tetragonal CaPt2GaSn (space group P4/nmm, No. 129) was studied in WC, where its formation energy equals -0.79 eV/atom.